Computed values

| Compound | Case | Method | Remark | (+4/+2) charge transition level above the VBM of monoclinic HfO2 [eV] |
|---|---|---|---|---|
| missing O atom with 2 H atoms added, near the boundary of monoclinic HfO2(001) on amorphous SiO2 | distance to interface 2 = 0.5 Å, in m-HfO2 | HISS | one site in one model; the passivant doesn't stay bonded at the defect; a nearby site is lower; a lower state of another sort isn't counted; includes a wider rearrangement of the stack; the same calculation in HSE06 missed its lab check | 2.70 |